Simulation summary

At the MACE-MPA-0 (machine-learned potential) level, Ni5AgIn9 intermetallic (P31m) shows an E_form of -0.12 eV atom⁻¹.

At the hybrid DFT (HSE06) level, hexagonal BrHg2N shows an E_form of 0.13 eV atom⁻¹. In the lab, BrHg2N (phase not stated) shows a formation enthalpy of 0.163 eV/atom.

At the DFT (r2SCAN) level, the molybdenum manganese tin carbide Mo3MnSn2C2 (P3m1) shows an E_form of 0.02 eV atom⁻¹.

At the r2SCAN+SOC level, BaHgZn2 intermetallic (R3m) shows an E_form of -0.30 eV atom⁻¹.

According to DFT-PBEsol, BaGe2 (P6/mmm) has an E_form of -0.52 eV atom⁻¹.

At the DFT-PBEsol level, HgPbS (P3m1) (remark: doubtful: it includes the strain energy of another functional's geometry) shows an E_form of -0.24 eV atom⁻¹.

According to RPA@r2SCAN, cubic perovskite F3NiTl (Pm-3m) (remark: not the ground state) has an E_form of -2.03 eV atom⁻¹.

At the WC level, ZrAgGe (I4/mmm) (remark: doubtful: it includes the strain energy of another functional's geometry) shows an E_form of -0.55 eV atom⁻¹.

At the hybrid DFT (HSE06) level, the lutetium nickel tantalum oxide LuNi2TaO6 (R3) shows an E_form of -2.56 eV atom⁻¹.

At the hybrid DFT (HSE06) level, AsLaSbY (R3m) shows an E_form of -1.61 eV atom⁻¹.

At the SevenNet-l3i5 (machine-learned potential) level, Cd2S3Se2Zn3 (R3m) shows an E_form of -0.70 eV atom⁻¹.

At the DFT-PBEsol level, InPo2Y (R-3m) shows an E_form of -0.72 eV atom⁻¹.